Compound  System  Method  Remark  Result
α-cristobalite SiO2(101) slab terminated by 4.9 single Si–OH groups per nm² of surface  etch step (*O)3Si(SH) + HF(g) → (*O)2SiF(SH) + *OH (HF breaking the Si-O back bond), 1.63 nm² cell  RPBE//r2SCAN+rVV10  r2SCAN+rVV10 missed its lab check on barriers  activation barrier (from the adsorbed state) 1.45 eV; transition-state energy (relative to the separated reactants) 1.13 eV; reverse barrier -0.08 eV; overall barrier (largest rise from any state to a later one) 1.54 eV
H-Si(110) surface with each top Si atom singly terminated  etch step Cl2(g) → Cl (on a further Si) + Cl (on the site's own Si and its neighbour H), with the surface's Si-H (the named bond) parted (the first reaction of Cl2 near the Si-H end group's bond of (*Si)(*SiH)2SiH), 1.25 nm² cell  HSE06-D3(BJ)//r2SCAN+rVV10  r2SCAN+rVV10 missed its lab check on barriers; a lower path may exist; another bond may react more easily  activation barrier (from the adsorbed state) 0.47 eV; transition-state energy (relative to the separated reactants) 0.28 eV; reverse barrier 0.71 eV